formula & space group & case & method & remark & result \\
\hline
homogeneous gas-phase protolytic reaction between TiI4 and HCl producing TiClI3 and HI & - & - & PBE0-D3(BJ)//ωB97X-D3(BJ) & the same calculation in ωB97M-V missed its lab check on activation energies & enthalpy of the singlet transition state relative to the separated reactants at 298 K 41.3 kJ/mol \\
F_O defect in amorphous InGaZnO4 with a low mass density of 4.75 g cm⁻³ & - & at an O site originally bonded to Ga at 1.88 Å, Zn at 2.01 Å, In at 2.26 Å, In at 2.45 Å & DD-PBE0 & a learned potential made the glass; not checked against measurements; one site in one model & V_O filling energy per ½F2 (charge 0 vacant, +1 occupied, εF at the CBM, negative if energy is released) -4.19 eV; V_O filling energy per ½F2 (charge +2 vacant, +1 occupied, εF at the CBM, negative if energy is released) -5.59 eV \\
bare TiN(100) & - & reaction benzaldehyde → C7H5O* + H* (by C-H scission, with the H going to the surface's N), 1.16 nm² cell & rev-vdW-DF2//r2SCAN+rVV10 & not checked against measurements & ΔEr for forming the adsorbed products from the non-interacting reactants -0.06 eV \\
amorphous multicomponent oxide with In, Ga and Zn cations in a mole ratio of 1:3:2 & - & O atom (bonded to 1 In and 2 Ga at 1.82 to 2.14 Å) (the lower in coupling of 2 such), defect-free, quenched sample 4 & HSE06 on r2SCAN geometries & such values missed their lab check; a learned potential made the glass; the sign means little, as η is near 1 & ¹⁷O quadrupole coupling constant (C_Q) 4.18 MHz \\
Si0.5Ge0.5(100)-(2×1):H (1 H per dimer atom) & - & reaction Si2H6 → SiH2(SiH3)* + H* (opening one of the surface's Si-Ge bonds), 1.22 nm² cell & rev-vdW-DF2//r2SCAN+rVV10 & r2SCAN+rVV10 missed its lab check on barriers; one random arrangement of the alloy & activation barrier relative to the adsorbed state 1.87 eV; ETS relative to the separated reactants 1.52 eV \\
GaN capped with Si3N4 on its polar surfaces & - & N atom (bonded to 1 H at 1.02 Å and 2 Si at 1.74 to 1.75 Å; 2.1 Å from the defect's centre; 2.0 Å into the amorphous Si3N4 from the interface at the Ga face (0001) of GaN) at an N vacancy (charge +1; 3.7 Å into the amorphous Si3N4 from the interface at the Ga face (0001) of GaN) in a stack & PBEsol ΔSCF on HSE06 geometries & atoms' shifts narrowly missed their lab check; one small model of the interface; includes a wider rearrangement of the stack & XPS binding-energy shift of N 1s from the same atom's defect-free value -0.63 eV; N 1s binding-energy shift excluding final-state screening, vs. the same atom with no defect -0.77 eV; final-state contribution to the N 1s core-level shift relative to the same atom without the defect 0.14 eV \\
GaAl7N8 & Cm & Cd on Ga's site, an ordered alloy & DFT-HSE06 & a lower state may be missing; not checked against measurements & PL band width W(300 K) for electron capture by the 0 state 0.51 eV \\
monoclinic HfO2 & P21/c & Ag on Hf's site, net spin 0 μB at charge -1 and 1 μB at charge -2 & DD-r2SCAN & such values missed their lab check & vertical transition energy for radiative electron capture, initial charge state -1 2.89 eV; vertical defect-to-conduction-band transition energy, initial charge -2 5.38 eV \\
bare Ru(0001) & - & N atom (in C6H6N; bonded to H and C, and to Ru of the surface) of the adsorbed product of the step aniline → NHPh* + H* (aniline dissociates at a bond to H), coverage 0.99 per nm² & r2SCAN ΔSCF on r2SCAN+rVV10 geometries & not checked against measurements; the product may have lower forms & core-level N 1s binding-energy shift (relative to N bonded to 2 H and C in gaseous aniline, after adding the adsorbate-free surface's work function) -2.79 eV; initial-state part of the N 1s shift (relative to N bonded to 2 H and C in gaseous aniline, after adding the adsorbate-free surface's work function) 0.73 eV; final-state (screening) part of the N 1s shift (relative to N bonded to 2 H and C in gaseous aniline, after adding the adsorbate-free surface's work function) -3.52 eV \\
clean Y2O3(111) (bixbyite, space group Ia-3) & - & - & PBEsol ΔSCF on r2SCAN+rVV10 geometries & its lab check passed, but had no case like this; its calibration, in a metal, may not carry over & Y 3d5/2 core-electron binding energy (CEBE) in the slab interior at ~4 Å depth, referred to vacuum and anchored to one measured line 160.67 eV \\
bare m-WO3(001) surface & - & ordered monolayer of the alcohol C10H5F17O (R-OH → RO* + H*, R = 1H,1H,2H,2H-perfluorodecyl, H* on a surface anion) & optB88-vdW on rev-vdW-DF2 geometries & this kind of calculation missed its lab check; at one density or more, protons moved, so the layer isn't quite the equation's product & coverage Γ with the lowest energy per adsorbed molecule (1.84 or 3.69) 3.69 molecules/nm² \\
Ge & Fd-3m & in tension along [111], other stresses relaxed & DFT-r2SCAN & - & E_strain at tensile strain ε = 15% 184.7 meV atom⁻¹; E_strain at tensile strain ε = 17.5% 234.6 meV atom⁻¹; E_strain at tensile strain ε = 20% 284.8 meV atom⁻¹; E_strain at tensile strain ε = 22.5% 332.9 meV atom⁻¹ \\
the gas-phase reaction TaCl2(OH)3 → TaCl(OH)3 + Cl & - & - & PBE0-D3(BJ) & - & Ta-L bond length in the reactant (L = leaving ligand, bound through Cl) 2.398 angstrom; total Wiberg-Mayer bond order to the leaving ligand 0.74; relaxed force constant of the breaking bond 162 N/m; Bader charge of the leaving ligand in the reactant -0.67 e; vertical electronic dissociation energy (unrelaxed fragments) 517 kJ/mol \\
beta-Si3N4 & P63/m & As on Si's site, net spin 1 μB at charge -2 and 0 μB at charge -3 & DD-r2SCAN & it has rearranged away from the named sites; one charge is never the lowest (negative U) & (2-/3-) thermodynamic transition level above the valence band edge 5.42 eV; (2-/3-) thermodynamic transition level below the conduction band edge 1.53 eV \\
wurtzite AlN & P6_3mc & Cr atom occupying an Al lattice site (CrAl), in its lowest form at each charge & DFT-HSE06 & not checked against measurements & defect relaxation volume in charge state -1 at EF = E_VBM 6.0 Å³; relaxation volume (charge state -1, electron reservoir at the CBM) -1.0 Å³; strain derivative of the defect formation energy, dE_f/dε, for biaxial tension in the (001) plane, q = -1, EF at the VBM -260 meV/%; strain derivative of the defect formation energy under uniaxial tension along [100], charge state -1, Fermi level at the VBM -92 meV/% \\
O-transfer step from adsorbed CH3C(O)CHO to the Cu(111) surface, CH3C(O)CHO* → CH3C(CH)O* + O* & - & - & harmonic transition-state theory on rev-vdW-DF2 & this method missed its lab check on barriers & log10 k_fwd (s⁻¹) at 200 °C -1.9; log10 k_fwd (s⁻¹) at 300 °C 0.7; log10 k_fwd (s⁻¹) at 400 °C 2.6; log10 of the backward rate constant in site⁻¹ s⁻¹ at 300 °C and unit coverages 2.9; common logarithm of the reaction probability per molecule striking the surface from the gas at 300 °C -8.5 \\
gas-phase reaction Zr2Cl8 → 2 ZrCl4 & - & - & rev-vdW-DF2//PBE0-D3(BJ) & not checked against measurements & dissociation enthalpy ΔH_diss at 298 K 27.3 kJ/mol \\
gaseous HfFCl⁺ & - & doublet, cation of: chlorofluorohafnium & ωB97X-D3(BJ) & - & hafnium–fluorine distance 1.835 angstrom; hafnium–chlorine distance 2.236 angstrom; θ(Cl–Hf–F) 110 degrees \\
amorphous In-Zn oxide (In:Zn = 1:5) & - & O atom (bonded to 1 In and 3 Zn at 1.96 to 2.09 Å), defect-free, quenched sample 1 & LAK on r2SCAN geometries & such values missed their lab check; a learned potential made the glass & ¹⁷O quadrupole coupling constant (C_Q) -1.82 MHz \\
SiF* + * → F* + Si* on Mo(321), with * a surface site & - & - & harmonic transition-state theory on rev-vdW-DF2 & this method missed its lab check on barriers & log10 k_fwd (s⁻¹) at 200 °C 7.5; log10 k_fwd (s⁻¹) at 300 °C 8.4; log10 k_fwd (s⁻¹) at 400 °C 9.0; log10 of the backward rate constant in site⁻¹ s⁻¹ at 300 °C and unit coverages 2.4 \\
gas-phase reaction RhBr3 → RhBr2 + Br & - & - & ωB97M(2)//PBE0-D3(BJ) & not checked against measurements; a ground state's spin is unsure & BDE_298 194.0 kJ/mol \\
Ga-Zn-O in the amorphous phase (Ga:Zn at. ratio 1:5) & - & Zn atom (bonded to 4 O; 3.79 Å from the defect) at an O vacancy holding one H (charge -1; as H on metal; the missing O was bonded to 1 Ga and 2 Zn; nearest metals Zn at 1.8 Å, Zn at 2.1 Å, Zn at 2.7 Å, Zn at 2.7 Å and Ga at 2.9 Å) & LAK on r2SCAN geometries & such values missed their lab check; a learned potential made the glass; metals trap two of the electrons, and in HSE06 such forms are almost never as stable as charge +1 & C_Q (e²qQ/h) of ⁶⁷Zn -4.6 MHz \\
SiH3Cl* on Si-terminated tetragonal MoSi2(112) with Mo* preadsorbed at 19.4 nm⁻² & - & 1.24 nm² cell & r2SCAN+rVV10//rev-vdW-DF2 & the same calculation in rev-vdW-DF2 missed its lab check on clean surfaces; an adsorbed state may be short-lived; it may split as it lands & ΔE_ads (negative for stable adsorption) -1.03 eV \\
gas-phase ion-pair dissociation e⁻ + CHClI2 → CHI2⁺ + Cl⁻ + e⁻ & - & - & CCSD(T)//ωB97X-D3(BJ) & not checked against measurements & thermochemical threshold at 0 K 7.28 eV \\